Relaxed structures from a DFT study of SiH2I2 adsorbed on Si-terminated NbSi2(10-12) precovered with 7.8 CH3 per nm²

They can include metastable forms and reference structures, such as a clean host or a free molecule. Learned potentials proposed many of the starting structures, and made any amorphous part.

A slab (C12H38I2Nb27Si61), relaxed in rev-vdW-DF2 with the first 45 atoms held:
140
Lattice="14.3393 0 0 -4.658 10.7008 0 0 0 27.5" pbc="T T F"
Si 10.837 1.617 6
Si 6.56 2.243 6.037
Si -0.275 5.184 6
Si 9.787 5.81 6.037
Si 2.952 8.751 6
Si -1.325 9.377 6.037
Si 13.782 0.504 6.487
Si 2.67 4.071 6.487
Si 5.897 7.638 6.487
Nb 8.364 0.541 6.881
Si 4.105 1.081 6.863
Nb 11.592 4.108 6.881
Si 7.332 4.648 6.863
Nb 0.479 7.674 6.881
Si 10.559 8.215 6.863
Nb 0.284 2.986 7.313
Nb 3.511 6.553 7.313
Nb 6.738 10.12 7.313
Nb 1.702 0.082 7.744
Nb 4.929 3.648 7.744
Nb 8.156 7.215 7.744
Si 9.119 3.031 7.763
Si -1.993 6.598 7.763
Si 1.234 10.165 7.763
Si 12.238 1.901 8.138
Si 1.126 5.468 8.138
Si 4.353 9.035 8.138
Si 6.803 2.023 8.588
Si 2.526 2.649 8.626
Si 10.03 5.59 8.588
Si 5.753 6.216 8.626
Si -1.082 9.157 8.588
Si 8.981 9.783 8.626
Si 9.748 0.911 9.076
Si -1.364 4.478 9.076
Si 1.863 8.045 9.076
Nb 4.331 0.947 9.47
Si 0.071 1.487 9.451
Nb 7.558 4.514 9.47
Si 3.298 5.054 9.451
Nb 10.785 8.081 9.47
Si 6.525 8.621 9.451
Nb 10.589 3.393 9.901
Nb -0.523 6.96 9.901
Nb 2.704 10.526 9.901
Nb 12.008 0.487 10.292
Si 5.057 3.434 10.336
Si 8.321 6.998 10.318
Nb 4.133 7.644 10.283
Si -2.772 10.597 10.345
Nb 0.913 4.066 10.405
Si 8.194 2.292 10.686
Si 11.423 5.865 10.676
Si 0.327 9.42 10.714
Si 1.748 6.672 11.098
Si 4.953 10.21 11.132
Si 5.967 6.011 11.221
Si 9.162 9.541 11.243
Si 12.835 3.055 11.28
Si 2.667 2.462 11.481
Si 5.625 1.36 11.843
Si 8.916 4.896 11.79
Si -2.162 8.468 11.775
Nb 0.233 1.301 11.987
Nb 3.571 5.025 11.955
Si -0.77 5.439 12.044
Nb 6.734 8.532 11.974
Si 10.38 1.894 12.131
Si 2.546 8.996 12.121
Nb 6.581 3.788 12.38
Nb 9.822 7.31 12.417
Nb 3.311 0.153 12.552
Nb 7.953 0.801 12.77
Nb 11.169 4.442 12.806
Si 4.452 7.581 12.847
Nb 0.178 7.882 12.833
Si 12.051 0.32 12.927
Si 1.291 4.986 13.233
Si 7.427 6.335 13.176
Si -3.737 9.835 13.178
Si 4.239 2.902 13.354
Si -2.181 6.712 13.538
Si 1.032 10.256 13.547
Si 8.873 3.069 13.607
Si 5.248 9.971 13.765
Si 2.454 7 13.962
H -1.518 4.035 14.238
Si 13.564 1.648 14.335
H 11.4 2.85 14.438
H 9.553 7.736 14.496
H 6.387 4.319 14.557
C 9.836 8.833 14.63
C 6.694 5.4 14.684
C 12.419 3.137 14.763
C 3.009 0.152 14.886
H 7.636 0.805 14.887
H 1.038 3.174 14.932
H -0.234 7.988 14.91
H 8.885 9.3 14.927
C 1.006 4.274 14.994
H 5.775 5.914 15.004
C -1.173 7.345 15.045
C 6.657 0.236 15.052
H 2.229 0.898 15.107
C 4.125 3.035 15.267
H -1.992 9.902 15.318
H 3.9 0.432 15.463
C 9.185 3.429 15.479
H 4.164 4.109 15.505
H 0.072 4.582 15.476
H 7.419 5.385 15.509
H -3.82 8.81 15.491
H 6.042 0.936 15.631
H 1.842 4.591 15.628
H -0.839 6.489 15.648
C 5.584 9.667 15.633
H 3.209 2.613 15.693
H 9.649 4.407 15.687
H -1.794 8.002 15.671
H 2.294 10.096 15.696
H 4.984 2.557 15.761
H 12.366 3.406 15.828
H 6.33 8.871 15.785
H 9.839 2.643 15.886
C 2.762 7 15.851
H 8.223 3.377 16.012
C 13.834 0.962 16.104
H 5.97 10.6 16.075
H 0.289 0.214 16.193
H 3.534 6.276 16.155
H 3.108 7.999 16.155
H 4.666 9.397 16.176
H 10.705 6.294 16.411
H 1.836 6.779 16.404
H 12.906 0.549 16.533
H -0.218 1.828 16.724
Si 10.779 6.3 17.898
H 9.552 5.733 18.516
I -1.644 4.914 18.567
I -3.297 8.622 18.641

A slab (C12H38I2Nb27Si61), relaxed in rev-vdW-DF2 with the first 45 atoms held:
140
Lattice="14.3393 0 0 -4.658 10.7008 0 0 0 27.5" pbc="T T F"
Si 10.837 1.617 6
Si 6.56 2.243 6.037
Si -0.275 5.184 6
Si 9.787 5.81 6.037
Si 2.952 8.751 6
Si -1.325 9.377 6.037
Si 13.782 0.504 6.487
Si 2.67 4.071 6.487
Si 5.897 7.638 6.487
Nb 8.364 0.541 6.881
Si 4.105 1.081 6.863
Nb 11.592 4.108 6.881
Si 7.332 4.648 6.863
Nb 0.479 7.674 6.881
Si 10.559 8.215 6.863
Nb 0.284 2.986 7.313
Nb 3.511 6.553 7.313
Nb 6.738 10.12 7.313
Nb 1.702 0.082 7.744
Nb 4.929 3.648 7.744
Nb 8.156 7.215 7.744
Si 9.119 3.031 7.763
Si -1.993 6.598 7.763
Si 1.234 10.165 7.763
Si 12.238 1.901 8.138
Si 1.126 5.468 8.138
Si 4.353 9.035 8.138
Si 6.803 2.023 8.588
Si 2.526 2.649 8.626
Si 10.03 5.59 8.588
Si 5.753 6.216 8.626
Si -1.082 9.157 8.588
Si 8.981 9.783 8.626
Si 9.748 0.911 9.076
Si -1.364 4.478 9.076
Si 1.863 8.045 9.076
Nb 4.331 0.947 9.47
Si 0.071 1.487 9.451
Nb 7.558 4.514 9.47
Si 3.298 5.054 9.451
Nb 10.785 8.081 9.47
Si 6.525 8.621 9.451
Nb 10.589 3.393 9.901
Nb -0.523 6.96 9.901
Nb 2.704 10.526 9.901
Nb 12.008 0.486 10.292
Si 5.057 3.433 10.336
Si 8.321 6.998 10.318
Nb 4.133 7.643 10.283
Si -2.772 10.597 10.345
Nb 0.913 4.066 10.405
Si 8.194 2.292 10.686
Si 11.423 5.865 10.676
Si 0.327 9.42 10.714
Si 1.748 6.671 11.097
Si 4.953 10.209 11.132
Si 5.967 6.011 11.221
Si 9.161 9.541 11.243
Si 12.835 3.054 11.28
Si 2.668 2.461 11.48
Si 5.625 1.36 11.844
Si 8.916 4.896 11.79
Si -2.162 8.467 11.775
Nb 0.233 1.3 11.987
Nb 3.571 5.025 11.955
Si -0.77 5.438 12.043
Nb 6.734 8.532 11.974
Si 10.38 1.894 12.131
Si 2.546 8.996 12.12
Nb 6.581 3.788 12.38
Nb 9.822 7.31 12.416
Nb 3.312 0.152 12.553
Nb 7.953 0.8 12.771
Nb 11.168 4.442 12.806
Si 4.451 7.58 12.847
Nb 0.178 7.881 12.832
Si 12.049 0.319 12.928
Si 1.291 4.98 13.23
Si 7.427 6.335 13.176
Si -3.737 9.834 13.178
Si 4.24 2.901 13.354
Si -2.181 6.711 13.537
Si 1.032 10.255 13.547
Si 8.872 3.069 13.606
Si 5.246 9.968 13.765
Si 2.454 6.994 13.961
H -1.518 4.033 14.238
Si 13.561 1.644 14.335
H 11.399 2.85 14.438
H 9.553 7.734 14.496
H 6.389 4.32 14.558
C 9.836 8.831 14.63
C 6.692 5.402 14.684
C 12.418 3.135 14.763
C 3.009 0.148 14.886
H 7.635 0.804 14.889
H 1.042 3.162 14.921
H -0.233 7.985 14.91
H 8.886 9.297 14.928
C 1.011 4.262 14.989
H 5.773 5.915 15.001
C -1.171 7.341 15.044
C 6.659 0.229 15.053
H 2.23 0.894 15.109
C 4.134 3.029 15.268
H -1.993 9.897 15.316
H 3.9 0.426 15.464
C 9.186 3.436 15.477
H 4.173 4.102 15.509
H 0.077 4.568 15.475
H 7.417 5.39 15.511
H -3.819 8.807 15.491
H 6.043 0.923 15.638
H 1.849 4.576 15.622
H -0.834 6.482 15.644
C 5.579 9.66 15.633
H 3.219 2.605 15.697
H 9.649 4.415 15.682
H -1.79 7.995 15.674
H 2.301 10.087 15.691
H 4.995 2.549 15.755
H 12.365 3.404 15.829
H 6.325 8.863 15.784
H 9.84 2.651 15.887
C 2.758 6.986 15.851
H 8.224 3.386 16.011
C 13.831 0.959 16.104
H 5.965 10.591 16.078
H 0.285 0.21 16.193
H 3.528 6.258 16.153
H 3.105 7.983 16.16
H 4.66 9.389 16.173
H 10.718 6.278 16.43
H 1.83 6.765 16.4
H 12.903 0.548 16.534
H -0.22 1.825 16.724
Si 10.813 6.295 17.916
I -1.595 4.922 18.567
H 9.599 5.726 18.556
I -3.265 8.623 18.639

A slab (C12H38I2Nb27Si61), relaxed in rev-vdW-DF2 with the first 45 atoms held:
140
Lattice="14.3393 0 0 -4.658 10.7008 0 0 0 27.5" pbc="T T F"
Si 10.837 1.617 6
Si 6.56 2.243 6.037
Si -0.275 5.184 6
Si 9.787 5.81 6.037
Si 2.952 8.751 6
Si -1.325 9.377 6.037
Si 13.782 0.504 6.487
Si 2.67 4.071 6.487
Si 5.897 7.638 6.487
Nb 8.364 0.541 6.881
Si 4.105 1.081 6.863
Nb 11.592 4.108 6.881
Si 7.332 4.648 6.863
Nb 0.479 7.674 6.881
Si 10.559 8.215 6.863
Nb 0.284 2.986 7.313
Nb 3.511 6.553 7.313
Nb 6.738 10.12 7.313
Nb 1.702 0.082 7.744
Nb 4.929 3.648 7.744
Nb 8.156 7.215 7.744
Si 9.119 3.031 7.763
Si -1.993 6.598 7.763
Si 1.234 10.165 7.763
Si 12.238 1.901 8.138
Si 1.126 5.468 8.138
Si 4.353 9.035 8.138
Si 6.803 2.023 8.588
Si 2.526 2.649 8.626
Si 10.03 5.59 8.588
Si 5.753 6.216 8.626
Si -1.082 9.157 8.588
Si 8.981 9.783 8.626
Si 9.748 0.911 9.076
Si -1.364 4.478 9.076
Si 1.863 8.045 9.076
Nb 4.331 0.947 9.47
Si 0.071 1.487 9.451
Nb 7.558 4.514 9.47
Si 3.298 5.054 9.451
Nb 10.785 8.081 9.47
Si 6.525 8.621 9.451
Nb 10.589 3.393 9.901
Nb -0.523 6.96 9.901
Nb 2.704 10.526 9.901
Nb 12.002 0.486 10.293
Si 5.097 3.453 10.346
Nb 4.131 7.635 10.273
Si -2.796 10.58 10.325
Nb 0.913 4.061 10.41
Si 8.344 7.009 10.363
Si 8.206 2.301 10.68
Si 11.415 5.853 10.688
Si 0.332 9.392 10.727
Si 1.741 6.665 11.109
Si 4.958 10.2 11.106
Si 9.216 9.549 11.237
Si 12.833 3.053 11.316
Si 5.965 5.979 11.262
Si 2.691 2.449 11.398
Si 8.892 4.884 11.732
Si 5.646 1.361 11.786
Si -2.179 8.484 11.801
Nb 6.754 8.541 11.943
Nb 0.269 1.295 11.986
Nb 3.564 5 11.954
Si 10.365 1.899 12.094
Si -0.771 5.458 12.062
Si 2.572 8.979 12.134
Nb 3.345 0.15 12.408
Nb 6.614 3.719 12.517
Nb 9.794 7.296 12.553
Nb 7.952 0.78 12.703
Nb 11.127 4.49 12.844
Si 4.491 7.58 12.803
Si 11.994 0.309 12.927
Nb 0.26 7.891 12.922
Si 1.278 4.938 13.224
Si 4.19 2.855 13.318
Si 7.283 6.343 13.312
Si -3.632 9.989 13.426
Si 1.048 10.299 13.483
Si -2.12 6.792 13.59
Si 8.97 2.926 13.741
Si 5.182 9.895 13.734
Si 2.591 6.833 13.962
H -1.471 4.037 14.183
H 8.843 8.166 14.164
Si 13.48 1.615 14.324
H 11.392 2.933 14.437
C 9.503 8.998 14.549
H 3.351 0.104 14.618
C 12.435 3.17 14.727
H 7.597 0.865 14.797
H 8.686 9.702 14.772
C -2.317 10.362 14.805
C 6.47 3.762 14.866
C 6.683 0.225 14.992
H 0.689 3.238 14.978
C 0.901 4.315 14.994
C 3.661 2.588 15.139
H 5.642 4.433 15.135
I 9.772 5.679 15.127
C 6.712 6.741 15.111
H 5.619 6.81 15.122
H 2.599 2.326 15.17
H 6.24 2.774 15.281
H 1.834 0.395 15.445
H 7.348 4.128 15.413
H 7.113 7.727 15.382
H -2.096 9.462 15.385
H 0.062 4.852 15.456
H 9.965 8.666 15.487
H 10.032 1.596 15.555
C 9.342 2.45 15.587
H 1.79 4.46 15.614
C 5.349 9.708 15.649
H 2.401 10.063 15.559
H 6.075 0.854 15.657
H 4.223 1.794 15.65
H 3.808 3.519 15.703
H 12.414 3.449 15.79
H 3.968 5.838 15.803
C 3.148 6.572 15.779
H 7.014 6.016 15.873
Si -2.13 6.858 15.952
I 0.178 8.106 15.961
H 5.157 8.685 15.989
H 6.369 9.978 15.966
C 13.671 1.02 16.147
H 8.428 2.132 16.108
H 9.81 3.233 16.198
H 3.52 7.517 16.203
H 4.645 10.378 16.162
H 14.25 0.114 16.344
H 2.341 6.223 16.431
H 12.672 0.899 16.599
H -0.181 1.853 16.684
H -1.769 5.644 16.75
H -2.873 7.796 16.854

A slab (C12H38I2Nb27Si61), relaxed in rev-vdW-DF2 with the first 45 atoms held:
140
Lattice="14.3393 0 0 -4.658 10.7008 0 0 0 27.5" pbc="T T F"
Si 10.837 1.617 6
Si 6.56 2.243 6.037
Si -0.275 5.184 6
Si 9.787 5.81 6.037
Si 2.952 8.751 6
Si -1.325 9.377 6.037
Si 13.782 0.504 6.487
Si 2.67 4.071 6.487
Si 5.897 7.638 6.487
Nb 8.364 0.541 6.881
Si 4.105 1.081 6.863
Nb 11.592 4.108 6.881
Si 7.332 4.648 6.863
Nb 0.479 7.674 6.881
Si 10.559 8.215 6.863
Nb 0.284 2.986 7.313
Nb 3.511 6.553 7.313
Nb 6.738 10.12 7.313
Nb 1.702 0.082 7.744
Nb 4.929 3.648 7.744
Nb 8.156 7.215 7.744
Si 9.119 3.031 7.763
Si -1.993 6.598 7.763
Si 1.234 10.165 7.763
Si 12.238 1.901 8.138
Si 1.126 5.468 8.138
Si 4.353 9.035 8.138
Si 6.803 2.023 8.588
Si 2.526 2.649 8.626
Si 10.03 5.59 8.588
Si 5.753 6.216 8.626
Si -1.082 9.157 8.588
Si 8.981 9.783 8.626
Si 9.748 0.911 9.076
Si -1.364 4.478 9.076
Si 1.863 8.045 9.076
Nb 4.331 0.947 9.47
Si 0.071 1.487 9.451
Nb 7.558 4.514 9.47
Si 3.298 5.054 9.451
Nb 10.785 8.081 9.47
Si 6.525 8.621 9.451
Nb 10.589 3.393 9.901
Nb -0.523 6.96 9.901
Nb 2.704 10.526 9.901
Nb 12.009 0.487 10.293
Si 5.057 3.433 10.335
Si 8.321 6.999 10.317
Nb 4.133 7.645 10.284
Si -2.773 10.597 10.345
Nb 0.913 4.066 10.405
Si 8.194 2.292 10.687
Si 11.422 5.864 10.677
Si 0.328 9.419 10.716
Si 1.747 6.673 11.099
Si 4.952 10.211 11.134
Si 5.966 6.011 11.217
Si 9.16 9.541 11.243
Si 12.834 3.053 11.279
Si 2.667 2.46 11.477
Si 5.627 1.36 11.844
Si 8.918 4.894 11.786
Si -2.159 8.466 11.774
Nb 0.234 1.3 11.987
Nb 3.57 5.025 11.954
Si -0.77 5.438 12.042
Nb 6.733 8.533 11.975
Si 10.381 1.897 12.133
Si 2.546 8.998 12.121
Nb 6.579 3.79 12.38
Nb 9.822 7.31 12.412
Nb 3.314 0.152 12.55
Nb 7.954 0.803 12.776
Nb 11.168 4.438 12.81
Si 4.45 7.583 12.848
Nb 0.177 7.88 12.836
Si 12.051 0.319 12.928
Si 1.291 4.976 13.229
Si 7.423 6.334 13.171
Si -3.731 9.833 13.173
Si 4.236 2.898 13.348
Si -2.184 6.707 13.536
Si 1.032 10.255 13.549
Si 8.868 3.075 13.602
Si 5.249 9.976 13.767
Si 2.453 6.99 13.958
H -1.499 4.018 14.226
Si 13.572 1.63 14.341
H 11.419 2.839 14.441
H 6.38 4.302 14.543
H 9.566 7.732 14.495
C 9.85 8.829 14.625
C 6.675 5.388 14.663
C 12.437 3.129 14.765
C 3.015 0.143 14.886
H 7.631 0.812 14.894
H 1.035 3.159 14.924
H -0.261 7.979 14.929
H 8.901 9.293 14.929
C 1.015 4.259 14.99
H 5.75 5.896 14.973
C 6.66 0.229 15.056
H 2.228 0.879 15.114
C -1.19 7.325 15.059
C 4.126 3.023 15.259
H -1.972 9.885 15.31
C 9.241 3.52 15.442
H 3.905 0.431 15.463
H 4.178 4.094 15.507
H 0.086 4.575 15.479
H 7.399 5.384 15.489
H -3.8 8.805 15.482
H 6.042 0.918 15.645
H 9.743 4.489 15.612
H 1.859 4.566 15.618
H -0.849 6.459 15.643
C 5.583 9.669 15.635
H 4.983 2.536 15.747
H 3.207 2.607 15.686
H -1.823 7.958 15.696
H 2.308 10.085 15.69
H 12.383 3.411 15.828
C 2.762 6.971 15.849
H 6.359 8.902 15.785
H 9.868 2.726 15.875
H 8.291 3.531 15.997
C 13.829 0.935 16.108
H 3.509 6.217 16.142
H 5.931 10.613 16.088
H 0.296 0.201 16.201
H 3.141 7.956 16.16
H 4.67 9.362 16.167
H 1.831 6.774 16.401
H 12.903 0.502 16.521
H -0.245 1.799 16.741
H 5.519 6.909 17.453
I 8.721 7.15 17.861
Si 6.461 6.43 18.496
I 6.274 3.989 18.644
H 6.152 7.001 19.832

A slab (C12H38I2Nb27Si61), relaxed in rev-vdW-DF2 with the first 45 atoms held:
140
Lattice="14.3393 0 0 -4.658 10.7008 0 0 0 27.5" pbc="T T F"
Si 10.837 1.617 6
Si 6.56 2.243 6.037
Si -0.275 5.184 6
Si 9.787 5.81 6.037
Si 2.952 8.751 6
Si -1.325 9.377 6.037
Si 13.782 0.504 6.487
Si 2.67 4.071 6.487
Si 5.897 7.638 6.487
Nb 8.364 0.541 6.881
Si 4.105 1.081 6.863
Nb 11.592 4.108 6.881
Si 7.332 4.648 6.863
Nb 0.479 7.674 6.881
Si 10.559 8.215 6.863
Nb 0.284 2.986 7.313
Nb 3.511 6.553 7.313
Nb 6.738 10.12 7.313
Nb 1.702 0.082 7.744
Nb 4.929 3.648 7.744
Nb 8.156 7.215 7.744
Si 9.119 3.031 7.763
Si -1.993 6.598 7.763
Si 1.234 10.165 7.763
Si 12.238 1.901 8.138
Si 1.126 5.468 8.138
Si 4.353 9.035 8.138
Si 6.803 2.023 8.588
Si 2.526 2.649 8.626
Si 10.03 5.59 8.588
Si 5.753 6.216 8.626
Si -1.082 9.157 8.588
Si 8.981 9.783 8.626
Si 9.748 0.911 9.076
Si -1.364 4.478 9.076
Si 1.863 8.045 9.076
Nb 4.331 0.947 9.47
Si 0.071 1.487 9.451
Nb 7.558 4.514 9.47
Si 3.298 5.054 9.451
Nb 10.785 8.081 9.47
Si 6.525 8.621 9.451
Nb 10.589 3.393 9.901
Nb -0.523 6.96 9.901
Nb 2.704 10.526 9.901
Nb 12.014 0.48 10.301
Si 8.312 7.017 10.323
Nb 4.134 7.623 10.265
Si -2.769 10.596 10.347
Si 5.075 3.43 10.353
Nb 0.91 4.068 10.39
Si 8.2 2.281 10.694
Si 11.42 5.87 10.659
Si 0.341 9.421 10.721
Si 1.755 6.666 11.081
Si 9.189 9.542 11.227
Si 12.846 3.066 11.289
Si 5.991 5.993 11.306
Si 4.927 10.209 11.265
Si 2.665 2.44 11.418
Si -2.148 8.457 11.747
Si 5.646 1.294 11.771
Si 8.878 4.944 11.769
Nb 0.24 1.298 11.979
Nb 3.568 5.026 11.963
Si -0.776 5.448 12.017
Nb 6.754 8.531 11.972
Si 10.394 1.888 12.113
Si 2.545 9.051 12.151
Nb 9.828 7.314 12.404
Nb 3.363 0.125 12.534
Nb 6.55 3.697 12.471
Nb 11.169 4.481 12.78
Si 4.441 7.615 12.808
Nb 0.172 7.855 12.782
Si 12.116 0.386 12.921
Nb 7.912 0.93 12.852
Si 1.258 5.061 13.236
Si -3.666 9.845 13.157
Si 4.097 2.865 13.343
Si 7.446 6.394 13.289
Si 8.973 3.273 13.546
Si -2.18 6.718 13.519
Si 1.051 10.119 13.767
Si 2.505 7.008 13.962
H -1.659 3.965 14.209
Si -0.695 1.661 14.349
Si 6.215 9.475 14.316
H 3.781 10.014 14.358
H 9.47 0.848 14.519
H 9.599 7.762 14.477
H 11.382 2.683 14.583
C 9.932 8.848 14.602
C 2.974 0.16 14.847
C 12.396 3.05 14.794
H -0.292 8.063 14.821
C 4.682 10.483 14.818
H 9.012 9.356 14.905
C 0.701 4.541 14.999
C -1.204 7.414 15
H 2.088 0.774 15.055
I 6.56 2.207 15.073
C 3.461 3.1 15.138
H 0.65 3.45 15.087
C 6.818 5.999 15.06
H 2.394 2.869 15.163
H 6.517 4.957 15.213
H 5.935 6.627 15.242
H -0.28 4.947 15.255
H -1.836 9.889 15.333
H 3.805 0.631 15.378
H 3.61 4.157 15.397
H -3.728 8.789 15.463
H -1.852 8.086 15.576
H 1.43 4.893 15.739
H -0.871 6.614 15.67
C 1.305 9.84 15.68
H 12.432 3.373 15.845
H 7.588 6.25 15.804
C 2.981 6.959 15.82
H 3.942 2.483 15.902
Si 9.243 3.706 15.94
H 1.137 8.789 15.944
H 4.504 10.515 15.905
H 3.7 6.146 16.003
H 2.311 10.114 16.02
C -0.375 1.034 16.13
H 3.47 7.907 16.09
C 6.823 9.046 16.071
H 0.238 0.135 16.235
H 7.722 8.427 16.158
H 0.583 10.434 16.256
H 9.895 2.493 16.536
H 2.119 6.822 16.489
H 0.156 1.854 16.646
H 5.996 8.52 16.578
H 6.983 9.987 16.621
H 13.014 0.892 16.667
H 8.055 4.034 16.765
I 10.659 5.614 16.85
